We ran r²SCAN on K1 La1 Mn1 O5 Y1 [Imm2] (remark: doubtful: the cell and its end members may not have kept one structure) and found that its mixing energy relative to KY2MnO5 and KLa2MnO5 in the Immm structure is 13.07 meV/atom.